First-principles data

Formula	Space group	Case	Theory	Remark	Result
rhombohedral LaAlO3	R-3c	vacancy of Al next to interstitial H	r2SCAN	the host may rearrange around v_Al–H_i(0); a level of v_Al–H_i may be missing	metastable ε(0/1-) − Ev 0.13 eV
Ag2MnInS4	I-4	-	r2SCAN	-	square root of the c-axis mean-square displacement (MSD) of Ag at 298 K 0.179 angstrom; rms displacement of Ag perpendicular to c at 298 K 0.166 angstrom; square root of the c-axis mean-square displacement (MSD) of Mn at 298 K 0.127 angstrom; rms displacement of Mn perpendicular to c at 298 K 0.131 angstrom; square root of the c-axis mean-square displacement (MSD) of In at 298 K 0.135 angstrom; rms displacement of In perpendicular to c at 298 K 0.135 angstrom
Ta2Mn2Ir2GaAl	P-4m2	-	r2SCAN	-	modulus of the iridium nuclear quadrupole coupling e²Qq/h 49.5 MHz; highest ν_NQR(Ir) 28.1 MHz
Fm-3m PbTe(110)/P43212 Cu2S(100) heterojunction	-	-	r2SCAN+rVV10 with HSE06 band edges	this method missed its lab check	ΔEv (PbTe relative to Cu2S) 0.26 eV; ΔEc (PbTe relative to Cu2S) -0.85 eV
SnMnBi2O6	R3	-	r2SCAN+U	-	square root of the c-axis mean-square displacement (MSD) of Bi at 298 K 0.082 angstrom; rms displacement of Bi perpendicular to c at 298 K 0.091 angstrom; square root of the c-axis mean-square displacement (MSD) of Mn at 298 K 0.089 angstrom; rms displacement of Mn perpendicular to c at 298 K 0.087 angstrom; square root of the c-axis mean-square displacement (MSD) of Sn at 298 K 0.074 angstrom; rms displacement of Sn perpendicular to c at 298 K 0.073 angstrom
ZrVTe4	P2/m	-	r2SCAN + SOC	-	local orbital moment on Zr with [1 0 0.16] as the spin quantisation axis -0.001 Bohr magnetons; local orbital moment on V with [1 0 0.16] as the spin quantisation axis -0.022 Bohr magnetons; Zr orbital moment for magnetization along the b axis 0.013 Bohr magnetons; V orbital moment for magnetization along the b axis -0.001 Bohr magnetons
K2Hg2CdSe4	C2/m	-	r2SCAN+rVV10	-	modulus of the mercury nuclear quadrupole coupling e²Qq/h 243 MHz; highest ν_NQR(Hg) 126 MHz
Cmcm TlI(010) on F-43m SiC(111)B	-	-	r2SCAN+rVV10 with HSE06 band edges	this method missed its lab check	ΔEc (TlI relative to SiC) -0.24 eV